| Compound | Space group | System | Theory | Remark | Result |
|---|---|---|---|---|---|
| 4H-SiC | P63mc | Al on Si's site next to B on C's site, 4H polytype, charge 0, on the C site with 4 Si at 1.89 Å and the Si site with 4 C at 1.89 to 1.90 Å | r2SCAN meta-GGA | - | average partial charge from Bader analysis of 2 silicon atoms 3.9 Å away from the defect center 2.71 e |
| a-HfO2 (6.7 OH/nm²) | - | Si atom (in I3Si; bonded to 3 I, and to O of the surface) of reacted SiI4 (split into I3Si (on O) and I (on Hf)), coverage = 0.84/nm2 | r2SCAN on r2SCAN+rVV10 geometries | one small patch, and a learned potential made the glass; other products may be lower | atoms-in-molecules (AIM) charge on Si in the ground state 2.31 e; net Bader charge of the core-ionized silicon atom, core-hole charge included 1.19 e; Bader electron gain ΔN of the adsorbate in response to core ionization (overestimates the transferred charge) 0.30 |
| amorphous SiO2 surface with F at an areal density of 4.1 atoms/nm² | - | surface Si atom (bonded to 3 O, and to N of the adsorbate; 1.4 Å below the adsorbate-free surface's top heavy atom) beside reacted Mo(NMe2)4 (inserted into a surface Si-O bond), coverage = 0.69/nm2 | r2SCAN on r2SCAN+rVV10 geometries | one small patch, and a learned potential made the glass; the surface is metastable, as it has a lower form; other products may be lower | atoms-in-molecules (AIM) charge on Si in the ground state 3.18 e; net Bader charge of the core-ionized silicon atom, core-hole charge included 3.30 e |
| bare β-Si3N4(0001) | - | surface Si atom (bonded to 3 N, and to F of the adsorbate; 0.4 Å below the adsorbate-free surface's top heavy atom) beside intact adsorbed hexafluorobutadiene, coverage 0.67 per nm² | r2SCAN on r2SCAN+rVV10 geometries | the surface is metastable, as it has a lower form; at best metastable, as a reacted form is lower | atoms-in-molecules (AIM) charge on Si in the ground state 3.07 e; net Bader charge of the core-ionized silicon atom, core-hole charge included 2.98 e |
| rutile GeO2 | P42/mnm | As on Ge's site next to Si on Ge's site, charge +1, atom: Si with 6 O at 1.79 to 1.93 Å, part of the defect | r2SCAN meta-GGA | - | QTAIM atomic charge of Si in the ground state 3.25 e |
| bare, distorted (100) surface of cubic TaN | - | Si atom (bonded to O and 3 C) of intact adsorbed SiMe3(OMe), coverage = 0.65/nm2 | r2SCAN on r2SCAN+rVV10 geometries | the thin slab distorts; the surface is metastable, as it has a lower form; at best metastable, as a reacted form is lower | atoms-in-molecules (AIM) charge on Si in the ground state 2.89 e |
| clean Si-Co-Si trilayer-terminated CoSi2(111) | - | surface Si atom (bonded to 4 Co and 2 Si, and to Ti of the adsorbate; 1.4 Å below the adsorbate-free surface's top heavy atom) beside reacted TiI4 (split into I3Ti (on Co and Si) and I (on Co and Si)), coverage = 0.91/nm2 | r2SCAN on r2SCAN+rVV10 geometries | other products may be lower | atoms-in-molecules (AIM) charge on Si in the ground state 0.44 e; net Bader charge of the core-ionized silicon atom, core-hole charge included -0.52 e |